Simulation summary

## a-InGaZnO4 at a low density of 5.53 g/cm³, In atom (bonded to 5 O; 3.81 Å from the defect) at interstitial H (charge -1; as H on metal; nearest metals In at 2.0 Å, In at 2.0 Å, Zn at 2.4 Å, Zn at 2.9 Å and In at 3.1 Å)
HSE06 on r2SCAN geometries results
remark: such values missed their lab check, which had only other elements; a learned potential made the glass; usually not the lowest form at this charge
quadrupole coupling C_Q of ¹¹⁵In: 204 MHz

## amorphous In-Ga-Zn-O (In:Ga:Zn = 1:1:4), In atom (bonded to 5 O; 3.73 Å from the defect) at an O vacancy holding one H (charge -1; as H on metal; the missing O was bonded to 1 In, 1 Ga and 1 Zn; nearest metals Ga at 2.0 Å, In at 2.1 Å, Zn at 2.4 Å, In at 3.2 Å and Zn at 3.5 Å)
r2SCAN results
remark: such values missed their lab check, which had only other elements; a learned potential made the glass; it may ionize in a larger cell; metals trap two of the electrons, and in HSE06 such forms are almost never as stable as charge +1; the sign means little, as η is near 1
quadrupole coupling C_Q of ¹¹⁵In: 195 MHz
field-gradient asymmetry η: 0.94

## amorphous In-Ga-Zn-O (In:Ga:Zn = 2:1:1), In atom (bonded to 5 O; to 6 O without the defect; 2.34 Å from the defect) at an O vacancy holding one H (charge +1; as H on metal; the missing O was bonded to 2 In and 2 Zn; nearest metals Zn at 1.8 Å, Zn at 2.0 Å, In at 2.3 Å, In at 2.6 Å and Ga at 3.4 Å)
HSE06 on r2SCAN geometries results
remark: such values missed their lab check, which had only other elements; a learned potential made the glass
quadrupole coupling C_Q of ¹¹⁵In: 337 MHz

## amorphous In-Ga-O with In:Ga = 2:1, In atom (bonded to 6 O; 3.52 Å from the defect) at interstitial H (charge -1; as H on metal; nearest metals In at 1.8 Å, In at 2.2 Å, Ga at 2.3 Å, In at 2.6 Å and Ga at 3.5 Å)
r2SCAN results
remark: such values missed their lab check, which had only other elements; a learned potential made the glass; usually not the lowest form at this charge
quadrupole coupling C_Q of ¹¹⁵In: 129 MHz
field-gradient asymmetry η: 0.80

## amorphous In-Ga-Zn oxide (In:Ga:Zn = 2:1:2), In atom (bonded to 5 O; to 6 O without the defect; 2.40 Å from the defect) at an O vacancy (charge 0; the missing O was bonded to 3 In and 1 Ga; nearest metals Ga at 1.8 Å, In at 2.0 Å, In at 2.4 Å, In at 2.5 Å and Ga at 3.5 Å)
HSE06 on r2SCAN geometries results
remark: such values missed their lab check, which had only other elements; a learned potential made the glass
quadrupole coupling C_Q of ¹¹⁵In: -205 MHz

## amorphous In-Ga oxide (In:Ga = 1:5), In atom (bonded to 6 O; 2.98 Å from the defect) at interstitial H (charge +1; as a hydroxyl; nearest metals Ga at 2.4 Å, Ga at 2.5 Å, In at 2.5 Å, Ga at 2.8 Å and Ga at 2.9 Å)
LAK on r2SCAN geometries results
remark: such values missed their lab check, which had only other elements; a learned potential made the glass
quadrupole coupling C_Q of ¹¹⁵In: 275 MHz

## amorphous In-Ga-Zn-O (In:Ga:Zn = 5:1:3), In atom (neighbours O at 2.06, 2.15, 2.18, 2.20 and 2.23 Å; nearest metal Zn at 2.95 Å; 3.83 Å from the defect) at interstitial H (charge +1; as a hydroxyl; nearest metals Zn at 2.3 Å, In at 2.6 Å, In at 2.7 Å, In at 2.8 Å and In at 2.9 Å)
LAK on r2SCAN geometries results
remark: such values missed their lab check, which had only other elements; a learned potential made the glass
quadrupole coupling C_Q of ¹¹⁵In: 308 MHz
field-gradient asymmetry η: 0.68

## In2O3 (amorphous), In atom (bonded to 5 O; to 6 O without the defect; 2.70 Å from the defect) at an O vacancy holding two H (charge 0; as two H on metals; the missing O was bonded to 4 In; nearest metals In at 2.1 Å, In at 2.4 Å, In at 2.7 Å, In at 2.8 Å and In at 3.5 Å)
r2SCAN results
remark: such values missed their lab check, which had only other elements; a learned potential made the glass; includes a lasting rearrangement of the glass
quadrupole coupling C_Q of ¹¹⁵In: 205 MHz
field-gradient asymmetry η: 0.53

## amorphous In-Ga-Zn-O (In:Ga:Zn = 10:1:1), In atom (bonded to 5 O; 3.50 Å from the defect) at interstitial H (charge -1; as H on metal; nearest metals In at 1.7 Å, In at 2.2 Å, Zn at 2.3 Å, Zn at 3.4 Å and In at 3.5 Å)
r2SCAN results
remark: such values missed their lab check, which had only other elements; a learned potential made the glass; usually not the lowest form at this charge; includes a lasting rearrangement of the glass
quadrupole coupling C_Q of ¹¹⁵In: -153 MHz
field-gradient asymmetry η: 0.83

## amorphous In-Ga-Zn-O (In:Ga:Zn = 3:1:2), In atom (neighbours O at 2.07, 2.09, 2.11, 2.18 and 2.21 Å; nearest metal In at 3.17 Å; 2.94 Å from the defect) at interstitial H (charge +1; as a hydroxyl; nearest metals Zn at 2.2 Å, Ga at 2.5 Å, In at 2.6 Å, In at 2.9 Å and In at 2.9 Å)
HSE06 on r2SCAN geometries results
remark: such values missed their lab check, which had only other elements; a learned potential made the glass
quadrupole coupling C_Q of ¹¹⁵In: 282 MHz
field-gradient asymmetry η: 0.43

## amorphous In-Zn-O with In:Zn = 1:1, In atom (bonded to 6 O at 2.04 to 2.49 Å), defect-free, quenched sample 4
HSE06 on r2SCAN geometries results
remark: such values missed their lab check, which had only other elements; a learned potential made the glass
quadrupole coupling C_Q of ¹¹⁵In: -368 MHz

## amorphous In-Ga-Zn-O (In:Ga:Zn = 1:3:6), In atom (with a share of the trapped electrons; neighbours O at 2.05, 2.15, 2.21 and 2.24 Å; nearest metal Ga at 2.60 Å; 4.67 Å from the defect) at an O vacancy holding one H (charge -1; as H on metal; the missing O was bonded to 2 In, 1 Ga and 1 Zn; nearest metals In at 2.0 Å, Zn at 2.0 Å, Ga at 2.5 Å, In at 2.6 Å and Zn at 3.1 Å)
r2SCAN results
remark: such values missed their lab check, which had only other elements; a learned potential made the glass; the structure isn't a minimum in HSE06; metals trap two of the electrons, and in HSE06 such forms are almost never as stable as charge +1; includes a lasting rearrangement of the glass; the sign means little, as η is near 1
quadrupole coupling C_Q of ¹¹⁵In: -159 MHz
field-gradient asymmetry η: 0.88

## amorphous In-Ga-Zn-O (In:Ga:Zn = 1:3:2), In atom (bonded to 5 O at 2.08 to 2.20 Å), defect-free, quenched sample 5
r2SCAN with semicore states results
remark: such values missed their lab check, which had only other elements; a learned potential made the glass
quadrupole coupling C_Q of ¹¹⁵In: -129 MHz

## amorphous In-Ga-Zn-O (In:Ga:Zn = 5:1:6), In atom (bonded to 5 O; 2.67 Å from the defect) at interstitial H (charge -1; as a hydroxyl; nearest metals In at 2.6 Å, In at 2.7 Å, In at 2.7 Å, Zn at 2.8 Å and Ga at 2.9 Å)
HSE06 on r2SCAN geometries results
remark: such values missed their lab check, which had only other elements; a learned potential made the glass; metals trap two of the electrons, and in HSE06 such forms are almost never as stable as charge +1; includes a lasting rearrangement of the glass
quadrupole coupling C_Q of ¹¹⁵In: -198 MHz

## amorphous In-Ga-Zn-O (In:Ga:Zn = 3:1:1), In atom (bonded to 6 O; 3.38 Å from the defect) at interstitial H (charge -1; as a hydroxyl; nearest metals In at 2.4 Å, In at 2.5 Å, In at 2.9 Å, Ga at 2.9 Å and Ga at 3.3 Å)
r2SCAN results
remark: such values missed their lab check, which had only other elements; a learned potential made the glass; metals trap two of the electrons, and in HSE06 such forms are almost never as stable as charge +1
quadrupole coupling C_Q of ¹¹⁵In: 182 MHz
field-gradient asymmetry η: 0.67

## amorphous In-Ga-Zn oxide (In:Ga:Zn = 4:2:3), In atom (bonded to 5 O; 3.64 Å from the defect) at interstitial H (charge -1; as H on metal; nearest metals In at 1.8 Å, Ga at 2.3 Å, Ga at 2.7 Å, Zn at 2.8 Å and Zn at 3.0 Å)
r2SCAN results
remark: such values missed their lab check, which had only other elements; a learned potential made the glass; usually not the lowest form at this charge
quadrupole coupling C_Q of ¹¹⁵In: 351 MHz
field-gradient asymmetry η: 0.84

## amorphous In-Zn-O with In:Zn = 2:1, In atom (bonded to 4 O and 1 H; to 5 O without the defect; 1.87 Å from the defect) at an O vacancy holding two H (charge 0; as two H on metals; the missing O was bonded to 2 In and 2 Zn; nearest metals In at 2.1 Å, Zn at 2.2 Å, Zn at 2.3 Å, In at 2.3 Å and Zn at 3.3 Å)
HSE06 on r2SCAN geometries results
remark: such values missed their lab check, which had only other elements; a learned potential made the glass
quadrupole coupling C_Q of ¹¹⁵In: 312 MHz

## amorphous In-Ga-O with In:Ga = 1:2, In atom (neighbours O at 2.14, 2.14, 2.18, 2.34, 2.59 and 2.60 Å; H at 1.90 Å; nearest metal In at 3.09 Å; 1.9 Å from the defect) at an O vacancy holding one H (charge +1; as H on metal; the missing O was bonded to 4 In; nearest metals In at 2.1 Å, In at 2.2 Å, In at 2.3 Å, Ga at 3.3 Å and In at 3.6 Å)
LAK on r2SCAN geometries results
remark: such values missed their lab check, which had only other elements; a learned potential made the glass
quadrupole coupling C_Q of ¹¹⁵In: 228 MHz
field-gradient asymmetry η: 0.73

## amorphous In-Ga-Zn-O (In:Ga:Zn = 4:1:1), In atom (bonded to 5 O and 1 H; to 6 O without the defect; 2.14 Å from the defect) at an O vacancy holding one H (charge +1; as H on metal; the missing O was bonded to 3 In and 1 Ga; nearest metals In at 2.2 Å, In at 2.2 Å, In at 2.3 Å, Ga at 2.4 Å and In at 3.1 Å)
HSE06 on r2SCAN geometries results
remark: such values missed their lab check, which had only other elements; a learned potential made the glass
quadrupole coupling C_Q of ¹¹⁵In: -142 MHz

## amorphous In-Ga-Zn-O (In:Ga:Zn = 1:1:2), In atom (bonded to 6 O; 3.74 Å from the defect) at an O vacancy holding two H (charge 0; as two H on metals; the missing O was bonded to 1 In, 1 Ga and 2 Zn; nearest metals In at 1.9 Å, Zn at 2.4 Å, Zn at 2.4 Å, Ga at 2.7 Å and Zn at 3.4 Å)
LAK on r2SCAN geometries results
remark: such values missed their lab check, which had only other elements; a learned potential made the glass; includes a lasting rearrangement of the glass
quadrupole coupling C_Q of ¹¹⁵In: 203 MHz

## amorphous In-Ga-O with In:Ga = 3:1, In atom (bonded to 6 O; 2.59 Å from the defect) at interstitial H (charge -1; as a hydroxyl; nearest metals Ga at 2.5 Å, Ga at 2.5 Å, In at 2.5 Å, In at 2.6 Å and In at 2.7 Å)
HSE06 on r2SCAN geometries results
remark: such values missed their lab check, which had only other elements; a learned potential made the glass; metals trap two of the electrons, and in HSE06 such forms are almost never as stable as charge +1
quadrupole coupling C_Q of ¹¹⁵In: -207 MHz

## amorphous In-Zn-O with In:Zn = 5:1, In atom (bonded to 6 O; 3.25 Å from the defect) at an O vacancy (charge 0; the missing O was bonded to 3 In; nearest metals In at 1.9 Å, In at 2.5 Å, In at 2.5 Å, In at 3.1 Å and In at 3.3 Å)
r2SCAN results
remark: such values missed their lab check, which had only other elements; a learned potential made the glass; it may ionize in a larger cell
quadrupole coupling C_Q of ¹¹⁵In: 186 MHz
field-gradient asymmetry η: 0.50

## amorphous In-Ga-Zn-O (In:Ga:Zn = 2:2:1), In atom (bonded to 5 O; 2.48 Å from the defect) at interstitial H (charge -1; as a hydroxyl; nearest metals In at 2.5 Å, Zn at 2.5 Å, In at 2.9 Å, Zn at 3.0 Å and In at 3.2 Å)
LAK on r2SCAN geometries results
remark: such values missed their lab check, which had only other elements; a learned potential made the glass; metals trap two of the electrons, and in HSE06 such forms are almost never as stable as charge +1; includes a lasting rearrangement of the glass
quadrupole coupling C_Q of ¹¹⁵In: 310 MHz